Computed values

Compound & Symmetry & Theory & Result \\
\hline
KN5 & Pnma & r2SCAN & mean Bader basin volume (K) 20.5 Å³; mean Bader basin volume (N) 14.0 Å³ \\
AgCuRhO$_4$ & Imma & HSE06 & theoretical band gap 0.0 eV \\
CaMgCu$_4$ & F$\bar{4}$3m & r2SCAN & shear modulus 33.4 GPa; Young's modulus 88.6 GPa; Poisson ratio 0.33; density 5.70 g/cm³; hydrostatic bulk modulus 86.0 GPa; universal anisotropy index 0.10 \\
Rb2Np2S5 & Cmce & r²SCAN+rVV10 & band centre from the Fermi level (filled shells, S 3p) -2.70 eV \\